Calculated properties

gas-phase ligand exchange via proton transfer RhCl₃ + (CH₃)₂NNH₂ → Rh(CH₃N(CH₃)NH)Cl₂ + HCl by r2SCAN-D4//ωB97X-D3(BJ) (remark: the same calculation in ωB97M-V missed its lab check on activation energies; the saddle lies below the separated products; a ground state's spin is unsure) → enthalpic barrier at 298 K from infinitely separated reactants along the singlet reaction path -158.4 kJ/mol
H-terminated Ge(100)-(2×1), one H per dimer atom, with 2.3 HF per nm² adsorbed, simulation cell with a 1.28 nm² cross-section parallel to the surface by HSE06//r2SCAN+rVV10 (remark: a rebuilt layer, which a real surface needn't reach; r2SCAN+rVV10 missed its lab check on level shifts) → HOMO level of the slab's upper half relative to vacuum -5.56 eV, conduction band minimum of the slab's upper half relative to vacuum -3.67 eV
the reaction Zn(C2H5)2* → Zn(C2H5)* + C2H5* on Mo(110) precovered with 5.3 Br per nm², 1.12 nm² cell by rev-vdW-DF2 (remark: this method missed its lab check on clean surfaces' barriers; the layer rearranges into a higher form than its reference, and a lower one may exist) → energy barrier for the surface reaction from the adsorbed initial state 0.09 eV, transition-state energy relative to the gas-phase reactant -1.07 eV, change in transition-state energy from the clean surface, with both energies relative to the gas 0.58 eV
V on Zr's site in amorphous Ni50Zr50, mean over sites by PBEsol on r2SCAN geometries (remark: the same calculation in r2SCAN missed its lab check; a learned potential made the glass; only 1 site gave a value; sites were chosen for an easy hop of the host's atom) → difference in vacancy-mediated diffusion activation energy from Zr self-diffusion, taken as barrier difference less vacancy binding energy 0.61 eV
a-InZnO (In:Zn = 2:1), O atom (bonded to 2 In and 2 Zn; 2.83 Å from the defect) at an O vacancy with one H 3.8 Å away (charge -1; as H on metal; the missing O was bonded to 3 In and 1 Zn; the metals nearest to the vacant site are Zn at 1.8 Å, In at 1.8 Å, In at 2.2 Å, Zn at 2.9 Å and In at 3.2 Å) by LAK on r2SCAN geometries (remark: such values missed their lab check; a learned potential made the glass; it may ionize in a larger cell; metals trap two of the electrons, and in HSE06 such forms are almost never as stable as charge +1) → C_Q (e²qQ/h) of ¹⁷O -3.08 MHz
the sublimation Hf2(C6H15NSi)2(NMe2)4(s) → Hf2(C6H15NSi)2(NMe2)4(g) (C6H15NSi has SMILES CC(C)(C)[Si](C)(C)[N-2]), molecular crystal, space group P21/c, 2 formula units per primitive cell by rev-vdW-DF2 (remark: this method missed its lab check on differences between like compounds; probably too high, as the crystal has no thermal expansion or disorder) → ΔS$_{sub}$(298 K, 1 bar) 293 J/(mol K)
gaseous ZnMe(NEt2), name: (diethylamido)(methyl)zinc by G0W0@ωB97X-D3(BJ)//ωB97X-D3(BJ) (remark: not checked against measurements) → ionisation energy of occupied level 8, counted from the highest, degenerate levels grouped 14.5 eV, ionisation energy of occupied level 9, counted from the highest, degenerate levels grouped 15.2 eV, ionisation energy of occupied level 10, counted from the highest, degenerate levels grouped 15.5 eV, ionisation energy of occupied level 11, counted from the highest, degenerate levels grouped 15.8 eV, ionisation energy of occupied level 12, counted from the highest, degenerate levels grouped 16.5 eV, ionisation energy of occupied level 13, counted from the highest, degenerate levels grouped 16.5 eV
amorphous oxide with a metal composition of In:Ga:Zn = 2:1:2, O atom (bonded to 1 In and 2 Ga; 3.82 Å from the defect) at interstitial H (charge +1; as a hydroxyl; nearest metals Ga at 2.5 Å, Ga at 2.5 Å, Zn at 2.6 Å, In at 2.7 Å and In at 2.7 Å) by HSE06 on r2SCAN geometries (remark: such values missed their lab check; a learned potential made the glass; includes a lasting rearrangement of the glass) → C_Q (e²qQ/h) of ¹⁷O 5.53 MHz